First-principles data

Task: estimate the r2SCAN+D3(BJ) result for orthorhombic CdSn3O4 (space group No. 25) (at a pressure of 4.5 GPa).
Answer: lattice parameter a 3.677 Å, unit-cell parameter b 7.621 Å, cell length c 4.416 Å, mass density 7.147 g/cm3, average nearest-neighbour interatomic distance 2.151 Å and shortest Cd nearest-neighbour distance 2.222 Å

Q: What does SevenNet-0 (machine-learned potential) give for tetragonal Pd2LiBi (space group No. 123) (P4/mmm ordering, 67% unlike pairs)?
A: The energy difference ΔE with respect to the Fm-3m ordered configuration is -5.867 meV per atom.

Q: What does vdW-DF2 give for a sheet of GeS?
A: The electron affinity is 3.57 eV.

Task: estimate the r2SCAN+rVV10 result for SnGe4SeTe4 (space group Cm) (-3% biaxial strain in the (100) plane).
Answer: longest Ge bond length in the first coordination shell 3.245 Å and out-of-plane strain normal to (100) 5.438 %

Task: estimate the GGA-PBE result for LiCNS (space group P63mc).
Answer: B0 15 GPa

Q: What does r2SCAN+rVV10 give for tetragonal FeZnO2 (space group No. 99) (remark: doubtful: it relaxed to a cell whose proportions differ from the given one's by over 8%)?
A: The N(E) within ~0.2 eV of EF is 0.186 states/eV per atom, the mean Fermi velocity ⟨vF⟩ is 3.007 10⁵ m/s, the near-EF spin polarization is -31.94 % and the maximum site-projected spin moment is 3.348 Bohr magnetons.

Q: What does GGA-PBE give for monoclinic CdSnO2 (space group No. 11)?
A: The mean atomic volume is 18.0 Å^3/atom.

Task: estimate the GGA-PBEsol result for tetragonal ordered PbZr0.5Ti0.5O3 (space group No. 107) (-1% (100) biaxial strain).
Answer: mean atomic volume 13.2 Å^3/atom

Task: estimate the GGA-PBEsol result for orthorhombic PtNiS2 (space group No. 47) (-1.5% (001) biaxial strain).
Answer: mean atomic volume 16.4 Å^3/atom

Task: estimate the GGA-PBE result for tetragonal Hg4CI4 (space group No. 139).
Answer: N(E) within ~0.2 eV of EF 0.352 states/eV per atom

Task: estimate the r2SCAN+rVV10 result for tetragonal NbCo2Pt (space group No. 123).
Answer: formation energy from the elements -0.28 eV atom⁻¹

Task: estimate the DFT-LDA result for monoclinic Sn5Cd3O8 (space group No. 8) (-1.2% (001) biaxial strain).
Answer: computed bandgap energy 0.33 eV